Computed values

Within EAM (force field), L11 CuNi (space group R-3m, rhombohedral) (-2.4% uniaxial strain along [1-100]) is found to have an atomic volume of 11 Å^3/atom.
SnSiO4 (space group Cmmm, orthorhombic) was studied in DFT (PBE), where its atomic volume equals 10 Å^3/atom.